Computed values

When B interstitial near the amorphous Al<sub>2</sub>O<sub>3</sub>/amorphous InGa<sub>3</sub>Zn<sub>2</sub>O<sub>8</sub> interface (1.4 Å into the amorphous InGa3Zn2O8 from interface 2, bonded to 4 O at charge +3, bonded to 1 Ga + 2 O at charge +1) is calculated with HSE06 hybrid DFT (remark: one site in one model; a metastable level; includes a wider rearrangement of the stack; the defect moves or rebonds away from this site; this method missed its lab check), the thermodynamic charge-state transition energy (+2/+1) measured from the valence band top of amorphous InGa<sub>3</sub>Zn<sub>2</sub>O<sub>8</sub> is 1.40 eV, the energy from the +2/+1 transition level up to the amorphous InGa<sub>3</sub>Zn<sub>2</sub>O<sub>8</sub> CBM is 1.46 eV, the thermodynamic charge-state transition energy (+2/+1) measured from the valence band top of amorphous Al<sub>2</sub>O<sub>3</sub> is 1.02 eV and the energy from the +2/+1 transition level up to the amorphous Al<sub>2</sub>O<sub>3</sub> CBM is 4.42 eV.
When Ga_Hf defect near the interface between amorphous HfO<sub>2</sub> and the amorphous InGa<sub>3</sub>Zn<sub>2</sub>O<sub>8</sub> beneath it (5.8 Å into the amorphous HfO2 from interface 2, at a site bonded to 7 O) is calculated with HSE06 hybrid DFT (remark: one site in one model; includes a wider rearrangement of the stack; involves a charge at which the stack's own anions bond to each other; this method missed its lab check), the thermodynamic charge-state transition energy (+1/-1) measured from the valence band top of amorphous InGa<sub>3</sub>Zn<sub>2</sub>O<sub>8</sub> is 1.12 eV, the energy from the +1/-1 transition level up to the amorphous InGa<sub>3</sub>Zn<sub>2</sub>O<sub>8</sub> CBM is 1.74 eV, the thermodynamic charge-state transition energy (+1/-1) measured from the valence band top of amorphous HfO<sub>2</sub> is 1.01 eV and the energy from the +1/-1 transition level up to the amorphous HfO<sub>2</sub> CBM is 4.54 eV.